cubic NaHgPbSb (F-43m), Bi substitutional on Sb (Bi_Sb), 1 in 8
functional: OFR2
ΔE_sub: 0.0 eV

monoclinic Au5Ag4In6 (Cm)
functional: DFT-PBEsol
lattice parameter along the a axis: 7.737 Å
lattice parameter b: 4.455 Å
cell length c: 19.25 Å

tetragonal SrCrF4 (I4/mcm), Cl substitutional on F (Cl_F), 1 in 16
functional: TASK
total spin magnetic moment of the cell: 16 Bohr magnetons
largest local spin magnetic moment μ_spin: 3.863 Bohr magnetons

monoclinic YTa3N6 (P21/m), P substitutional on N (P_N) (site 6 of 6), 1 in 24
functional: DFT-HSE06
ΔE_sub: 3.6 eV

monoclinic Tl2WCl4Br2 (C2/m), neutral Cl-on-Br antisite (Cl_Br), 36-atom cell, from the pure elements
functional: DFT-PBEsol
defect formation enthalpy ΔH_f: -0.3 eV

antifluorite lithium sulphide(110) surface, 12.0 Å film
functional: HSE06@PBE
computed minimum direct energy gap: 4.511 eV

rhombohedral SrLaPSe (R3m), neutral P-site vacancy (V_P), 28-atom cell
functional: vdW-DF-cx
remark: doubtful: the k-mesh, or the interpolation on it, may be too coarse
total spin magnetic moment of the cell: 0.500 Bohr magnetons

ordered Hf0.8Zr0.2S1.6Te0.4, neutral Zr-on-Hf antisite (Zr_Hf) (5-fold site) in a sheet, 30-atom cell
functional: HSEsol+SOC
CBM depth below vacuum: 4.9 eV